Calculated properties

1. BBrO<sub>3</sub>Pb<sub>2</sub> (P321): PBEsol directionally averaged long-wavelength refractive index 2.115, double refraction (n<sub>e</sub> − n<sub>o</sub>) -0.006
2. AlCu<sub>2</sub>GaO<sub>4</sub> (P-3m1): PBEsol directionally averaged long-wavelength refractive index 2.406, double refraction (n<sub>e</sub> − n<sub>o</sub>) -0.320
3. SrSn2S3 (C2/m): PBEsol (remark: doubtful) directionally averaged long-wavelength refractive index 3.944
4. Al<sub>2</sub>Be<sub>2</sub>NP<sub>5</sub>Si<sub>2</sub> (P1): r2SCAN+D3(BJ) directionally averaged long-wavelength refractive index 2.922
5. BaPbHf2O6 (Imm2): PBEsol directionally averaged long-wavelength refractive index 2.320
6. MgBe2Te3 (Cc): PBEsol directionally averaged long-wavelength refractive index 2.646
7. ScTaO4 (I-4m2): PBEsol directionally averaged long-wavelength refractive index 2.181, double refraction (n<sub>e</sub> − n<sub>o</sub>) -0.080
8. BaGaOP (P3m1): PBEsol directionally averaged long-wavelength refractive index 2.799
9. HgMg<sub>3</sub>Se<sub>4</sub> (P-43m): PBEsol directionally averaged long-wavelength refractive index 2.476, double refraction (n<sub>e</sub> − n<sub>o</sub>) 0.000
10. AuCsS<sub>2</sub> (P4/mbm): PBEsol directionally averaged long-wavelength refractive index 2.494
11. ClMgPSr (P3m1): PBEsol directionally averaged long-wavelength refractive index 2.292, double refraction (n<sub>e</sub> − n<sub>o</sub>) -0.315
12. Sr2NF (R-3m): PBEsol directionally averaged long-wavelength refractive index 2.183
13. C<sub>5</sub>Si<sub>4</sub>Ti (I-4): PBEsol directionally averaged long-wavelength refractive index 3.141
14. BeS<sub>4</sub>Zn<sub>3</sub> (I-42m): PBEsol directionally averaged long-wavelength refractive index 2.435, double refraction (n<sub>e</sub> − n<sub>o</sub>) -0.009
15. AlO<sub>3</sub>Sc (R-3): PBEsol directionally averaged long-wavelength refractive index 2.043, double refraction (n<sub>e</sub> − n<sub>o</sub>) -0.058
16. Sc2InAlN4 (R-3m): PBEsol directionally averaged long-wavelength refractive index 2.919, double refraction (n<sub>e</sub> − n<sub>o</sub>) -0.038